Computed values

At the DFT (r2SCAN) level, orthorhombic CsRbPbBrI5 (Imm2) (remark: doubtful: it includes the strain energy of another functional's geometry) shows an enthalpy of formation of -1.16 eV/atom. At the SevenNet-l3i5 (machine-learned potential) level, trigonal Ba2SrHf3O9 (P-3m1) shows a lowest optical phonon frequency at Γ (imaginary shown as negative) of -45.22 cm⁻¹. According to DFT (r2SCAN), monoclinic CuFe11O17 (Cm) has a largest local spin magnetic moment μ_spin of 4.060 μ_B. According to DFT (PBEsol), monoclinic TaW4Ge3Si7 (Cm) has an electronic DOS in a window of about ±0.4 eV centered on the Fermi energy of 0.247 states/eV per atom.